Mg3PbF8 [Pm-3m] by PBEsol+D3 → directionally averaged hole effective mass (harmonic mean) 1.944 m₀
SnSSe [#8], -1% biaxial strain in the (001) plane by DFT (LDA) → directionally averaged hole effective mass (harmonic mean) 0.413 m₀
BaNCTeCl [P21/m] by DFT-PBE (remark: doubtful) → directionally averaged hole effective mass (harmonic mean) 1.708 m₀
KSrCO3F [P-6m2], +1% biaxial strain in the (0001) plane by GLLB-SC (remark: doubtful) → directionally averaged hole effective mass (harmonic mean) 2.731 m₀
ordered W0.75Mo0.25Se2 [#187] by PBE+D3(BJ) → directionally averaged hole effective mass (harmonic mean) 0.886 m₀
GaAl5P3As3 [P3m1], +2% biaxial strain in the (0001) plane by r2SCAN+rVV10 → directionally averaged hole effective mass (harmonic mean) 0.302 m₀
ordered Al0.25Ga0.75P [#215], +2.4% biaxial strain in the (001) plane by DFT-PBEsol → directionally averaged hole effective mass (harmonic mean) 0.229 m₀, energy relative to the unstrained structure 9.253 meV/atom, avg. in-plane stress (+ = tension) 3.054 GPa
GeSc4Te7 [#164] by vdW-DF-cx → directionally averaged hole effective mass (harmonic mean) 0.364 m₀
ordered Zn0.5Cd0.5Sc2O4 [#216] by DFT (LDA) → directionally averaged hole effective mass (harmonic mean) 0.929 m₀
MgCd4ZnS6 [#156], +2.4% biaxial strain in the (10-10) plane by DFT-PBEsol → directionally averaged hole effective mass (harmonic mean) 0.436 m₀, energy relative to the unstrained structure 6.958 meV/atom, avg. in-plane stress (+ = tension) 2.094 GPa
LiZnP [#216], +2% biaxial strain in the (001) plane, other dimensions held by DFT-PBE → directionally averaged hole effective mass (harmonic mean) 0.207 m₀
AsNbO4 [#52] by DFT-PBEsol (remark: doubtful) → directionally averaged hole effective mass (harmonic mean) 3.422 m₀